DFT results

an isolated pair of neutral Se and Kr atoms, lowest electronic state found, head-on collision, by centre-of-mass energy
functional: scalar-relativistic LDA
remark: not checked against measurements
r_min at 1000 eV: 0.615 Å
r_min at 3000 eV: 0.4304 Å

amorphous Si4O5N2, one CH4 molecule, at one cell's lowest site, centred 2.84 Å from the nearest atom of the undisturbed glass, closest contact H to O 2.54 Å
functional: r²SCAN+rVV10
remark: not checked against measurements; a learned potential made the glass
energy of solution from the gas phase (negative if energetically favourable): -0.10 eV
zero-point correction to the dissolution energy: 0.09 eV

gas-phase dissociation SnCl2(NEtMe)⁻ → SnCl(NEtMe) + Cl⁻
functional: ωB97M-V//ωB97X-D3(BJ)
remark: not checked against measurements
reaction energy for dissociation at 0 K: 1.76 eV

amorphous SiO2 on rutile SnO2(101), O atom (bonded to 3 Sn at 1.98 to 2.05 Å; 0.9 Å into the rutile SnO2 from the interface) in a stack
functional: HSE06 ΔSCF
remark: atoms' shifts narrowly missed their lab check; one small model of the interface
core-level O 1s binding-energy shift (relative to the mean line inside the rutile SnO2): -0.06 eV

removal of one iodine atom from an isolated RuI2(CO) molecule to leave RuI(CO)
functional: r²SCAN-D4//ωB97X-D3(BJ)
remark: not checked against measurements; a ground state's spin is unsure
ΔE_diss(0 K): 2.71 eV

Ni(dmap)2 adsorbed on Ni-terminated δ-Ni2Si(100) (axes b < a < c) precovered with 5.1 I per nm², 1.57 nm² cell, dmap: 1-dimethylamino-2-propoxide
functional: rev-vdW-DF2
remark: a rough estimate, and no saddle
adlayer penetration energy, referenced to the gas-phase molecule: 0.82 eV

a-In–Ga–Zn–O with cation ratio In:Ga:Zn = 10:1:1, In atom (with a share of the trapped electrons; neighbours O at 2.12, 2.16, 2.18, 2.25 and 2.48 Å; nearest metal In at 2.74 Å; 5.03 Å from the defect) at interstitial H (charge -1; as a hydroxyl; nearest metals In at 2.6 Å, Zn at 2.6 Å, In at 2.7 Å, In at 2.8 Å and Zn at 2.9 Å)
functional: r2SCAN
remark: a learned potential made the glass; it may ionize in a larger cell; metals trap two of the electrons, and in HSE06 such forms are almost never as stable as charge +1
gain ΔNs in sphere-integrated s-state occupation, referenced to the same atom in the defect-free system: 0.11

O dangling bond (backed by one Si) near the interface of SiO2 on the polar faces of 4H-SiC, 3.3 Å into the amorphous SiO2 from interface 1, the Si face, (0001), of 4H-SiC against SiO2, total charge 0, reaction: O-H + H′2 → O-H′ + HH′
functional: HSE06 + transition-state theory with a kT/h prefactor
remark: one path at one site in one model; this method missed its lab check
log10 of the zero-point-energy-corrected forward reaction frequency in Hz (s⁻¹) at 125 °C: -27.6
log10 of the zero-point-energy-corrected forward reaction frequency in Hz (s⁻¹) at 400 °C: -10.8
decadic logarithm of the ZPVE-corrected rate constant of the reverse reaction in s⁻¹ at 125 °C: -28.4
decadic logarithm of the ZPVE-corrected rate constant of the reverse reaction in s⁻¹ at 400 °C: -11.3

clean Si(001)-2×1, reaction SnCl2(g) → SnCl2* (addition to dangling bonds; the Sn atom bridges the two sites) at neighbouring atoms of two dimers in one row (bare Si and bare Si), 2.36 nm² cell
functional: r²SCAN+rVV10
remark: not checked against measurements; other bonds change too
reaction energy ΔE (separated reactants → product): -2.36 eV

clean TiN(100) versus amorphous SiO2 with a surface OH density of 4.1 per nm², initial uptake of HfCl4 after the inhibitor 3-hexyne (100 Pa; a full layer wherever it stays), precursor at 10 Pa
functional: transition-state theory on rev-vdW-DF2//r²SCAN+rVV10 (no better than guessing on published processes)
remark: this method missed its lab check on sticking probabilities; first steps on ideal surfaces, not a film's selectivity; one patch of a glass that a learned potential made; the slab has a lower form; this approach missed its lab check on selectivity; uptake on TiN(100) may be too low
decimal log of the ratio of uptake rates on TiN(100) and on SiO2 at 150 °C: 0.1
decimal log of the ratio of uptake rates on TiN(100) and on SiO2 at 250 °C: 0.4

a-In–Ga–Zn–O with cation ratio In:Ga:Zn = 1:4:1, O atom (bonded to 4 Ga; 2.56 Å from the defect) at an O vacancy (charge +2; the missing O was bonded to 1 In and 2 Ga; nearest metals Ga at 2.1 Å, Ga at 2.3 Å, Ga at 2.5 Å, In at 2.9 Å and Ga at 2.9 Å)
functional: r2SCAN
remark: such values missed their lab check; a learned potential made the glass
oxygen-17 quadrupolar coupling C_Q: -2.18 MHz
EFG asymmetry parameter η: 0.82

La,Gd-codoped polar orthorhombic (Pca2_1) HfO2 with La on 6.25% and Gd on 6.25% of the cation sites and compensating vacancies on 3.12% of the O sites, stress-free, one quasi-random Hf28La2Gd2O62 cell, single domain, axis 1 the long one and 3 along the polarization as counted from fluorite
functional: r2SCAN
remark: not checked against measurements
stiffness tensor element c11: 344 GPa
stiffness tensor element c22: 380 GPa
stiffness tensor element c33: 383 GPa
stiffness tensor element c23: 134 GPa
stiffness tensor element c13: 113 GPa
stiffness tensor element c12: 141 GPa